Computed values

| formula | symmetry | theory | result | experiment |
|---|---|---|---|---|
| Mn5CuSb3 | P4/nmm | r2SCAN meta-GGA | density 7.00 g/cm³; energy above competing phases 64 meV/atom; cohesive energy 3.21 eV/atom; states at Fermi level 0.50 per eV per atom | - |
| La7Pt4Sn2 | I4cm | r2SCAN meta-GGA | density 8.89 g/cm³; cohesive energy 5.42 eV/atom; states at Fermi level 0.735 per eV per atom | - |
| Pb2BeSi2O7 | C2/c | r2SCAN meta-GGA | density 6.42 g/cm³; energy above competing phases 13 meV/atom; cohesive energy 5.69 eV/atom | - |
| C11b MoSi2 | - | r2SCAN meta-GGA | density 6.30 g/cm³; energy above competing phases -149 meV/atom; cohesive energy 5.46 eV/atom; states at Fermi level 0.07 per eV per atom | density 6.2 g/cm³ (ceramic, true density) |
| CuCo2O4H | P321 | r2SCAN+U | density 5.84 g/cm³; energy above competing phases 19 meV/atom | - |
| NaLiMgSnSe4 | P21 | r2SCAN+rVV10 | density 3.69 g/cm³; energy above competing phases 33 meV/atom; cohesive energy 3.41 eV/atom | - |
| GeSi11C12 | P31m | r2SCAN meta-GGA | density 3.48 g/cm³; energy above competing phases 34 meV/atom; cohesive energy 6.35 eV/atom | - |
| Y7Al8ThO24 | Pm | r2SCAN meta-GGA | density 5.86 g/cm³; energy above competing phases 74 meV/atom; cohesive energy 6.86 eV/atom | - |
| Pr3Pt3Sb4 | I-43d | r2SCAN meta-GGA | density 9.95 g/cm³; energy above competing phases 38 meV/atom; states at Fermi level 0.70 per eV per atom | - |
| Ca3Tm2Ge3O12 | Ia-3d | r2SCAN meta-GGA | density 5.59 g/cm³; energy above competing phases -32 meV/atom | - |
| Sc5Ir3 | P4/ncc | r2SCAN meta-GGA | density 8.62 g/cm³; energy above competing phases 16 meV/atom; cohesive energy 6.09 eV/atom; states at Fermi level 0.77 per eV per atom | - |
| Ac3GeN | Pm-3m | r2SCAN meta-GGA | density 8.80 g/cm³; energy above competing phases 147 meV/atom; cohesive energy 4.63 eV/atom; states at Fermi level 0.57 per eV per atom | - |
| PbSm2ZrO7 | P-4m2 | r2SCAN meta-GGA | density 7.68 g/cm³; energy above competing phases 4 meV/atom | - |
| BaSrRhTaO6 | F-43m | r2SCAN meta-GGA | density 7.76 g/cm³; energy above competing phases 19 meV/atom; cohesive energy 6.16 eV/atom | - |
| PtCu6Ga | Fm-3m | r2SCAN meta-GGA | density 10.81 g/cm³; energy above competing phases 50 meV/atom; cohesive energy 4.11 eV/atom; states at Fermi level 0.34 per eV per atom | - |
| K2Zn3Se4 | P-4m2 | r2SCAN+rVV10 | density 4.44 g/cm³; energy above competing phases 100 meV/atom; cohesive energy 2.92 eV/atom | - |